DFT results

r²SCAN run on NbW2MoSe8 in P-6m2, No. 187, point defect Mo_W^{×}, pure-element reservoirs, 36-atom supercell (remark: doubtful: it includes the strain energy of another functional's geometry) finished: defect formation energy = -0.47 eV
r²SCAN run on TiNbCo4 in F-43m, No. 216, point defect Vac_Ti^{×}, cell size N_atoms = 24 finished: density of states within about 0.4 eV of the Fermi level = 1.207 states/eV per atom, spin polarisation near the Fermi level = -14.61 %, largest spin moment on one atom = 1.675 μB
revPBE+D3(BJ) run on CdHgS2 in Pmm2, No. 25, point defect As_S (site 2 of 6), with 8.33% arsenic (remark: doubtful) finished: net spin moment of the cell = 0.334 μB, largest spin moment on one atom = 0.192 μB
GGA-PBE run on HfVO4 in P21/m finished: volume = 18.3 Å³ per atom
DFT-LDA run on HfZr3Se8 in P-3m1 finished: energy of mixing from HfSe2 and ZrSe2 in the P-3m1 structure = -0.052 meV/atom
rSCAN run on SnWO5 in Pm, No. 6 (remark: doubtful) finished: hole mass (harmonic mean over directions) = 2.367 m_e
HSE run on Cs3CoF6(110) slab in Fm-3m, No. 225, 10.2 Å thick layer (remark: not the ground state; doubtful: the run may have ended in a false, metastable or unconverged electronic or spin state) finished: computed band gap = 3.09 eV
GGA-PBE run on MnAu2Al in Fm-3m, (110) surface, 9.0 Å film finished: mean distance to the nearest neighbour = 2.750 Å, distance between the film's outermost nuclei = 6.899 Å, shortest distance between two atoms = 2.734 Å
GGA-PBEsol run on Ge3C in R3m, No. 160 finished: density of states within about 0.4 eV of the Fermi level = 0.171 states/eV per atom
HSE03 run on BaTiO3 in Cmm2, No. 35, point defect Cl_O (6-fold site), 1-in-18 doping, with +2.4% equibiaxial strain parallel to (110) (remark: doubtful: the moment doesn't fit the electron count, so bands are partly filled on this k-mesh) finished: computed widest gap near the Fermi level = 2.841 eV, computed gap between filled and empty levels = 0.000 eV, net spin moment of the cell = 0.500 μB, largest spin moment on one atom = 0.199 μB [lab value: undoped BaTiO3 (P4mm): band gap 3.25 eV]
r2SCAN+rVV10 run on Au2Ag in P-3m1, (0001) surface, 14.1 Å film (remark: doubtful) finished: work function = 5.00 eV
r²SCAN run on TiVO4 in Pnc2, No. 30 finished: volume = 10.0 Å³ per atom
EAM (force field) run on CoPdNi(110) slab in I4mm, No. 107, 5.5 Å thick layer finished: surface energy = 1.76 J/m²
DFT-LDA run on In5AlAs6 in P3m1, No. 156, point defect Pb_In (site 1 of 5), 1 of 15 replaced finished: lattice constant a = 4.224 Å, lattice constant c = 20.73 Å, mean distance from the doped site to its 4 nearest neighbours = 2.724 Å, change in volume per atom = 1.230 %
GGA-PBE run on Hf4Zr4SiCN6 in P2/m, No. 10 finished: density of states within about 0.4 eV of the Fermi level = 0.320 states/eV per atom
LDA (VWN) run on fluorite-type NiSi2(111) slab, 15.6 Å thick layer finished: density of states within about 0.2 eV of the Fermi level = 0.319 states/eV per atom
MS2 run on Ga5N2SbAs2 in P1, No. 1 (remark: doubtful: the gap is so narrow that the bands may be crossed or inverted) finished: computed band gap = 0.14 eV
DFT-LDA run on AlSe, atomically thin sheet finished: electron affinity = 4.12 eV
GGA-PBE run on Ti2Mo2CN in I-4m2, No. 119, point defect Vac_Mo^{×}, pure-element reservoirs, 30-atom supercell finished: defect formation energy = 2.21 eV
HSE06@PBE run on monoclinic ZnWO4(001) slab, 5.0 Å thick layer finished: electron affinity = 3.36 eV
r²SCAN run on AuCu3-type YIn3 in Pm-3m, (111) surface, 10.5 Å film finished: surface energy = 0.74 J/m²
GGA-PBEsol run on BaPtSi(001) slab in P213, No. 198, 9.9 Å thick layer finished: surface energy = 1.12 J/m²
RPBE run on WTiS2Te2 in P-6m2, No. 187 finished: density of states within about 0.4 eV of the Fermi level = 0.523 states/eV per atom, largest spin moment on one atom = 0.022 μB
DFT-LDA run on Mg2SnSiN4 in I-4, Sb substituting for Si, 1 in 4 finished: lattice constant a = 4.715 Å, lattice constant c = 8.955 Å, change in volume per atom = 4.241 %